Simulation summary

DD-PBE0 on HSE06 geometries gives a complex of zinc substituting for aluminum and silicon substituting for aluminum in wurtzite aluminum nitride [P63mc, No. 186] (charge +1, spin 1/2, about C1 symmetry, nucleus: Al with 4 N at 1.86 to 1.92 Å, 1.9 Å from the atom with the most spin) an e²qQ/h of ²⁷Al of -4.37 MHz and a Voronoi spin population of the atom of -0.002 electrons.